First-principles data

We ran DFT-PBEsol on the strontium hafnium antimonide SrHfSb2 in R-3m and found that its density of electronic states g(E) within roughly 0.4 eV on either side of the Fermi level is 0.267 states/eV per atom.

When the Ta(i)⁰ defect in tantalum niobium carbide TaNbC in P3m1 (simulation box of 27 atoms) is calculated with DFT (LDA), the density of electronic states g(E) within roughly 0.4 eV on either side of the Fermi level is 0.411 states/eV per atom.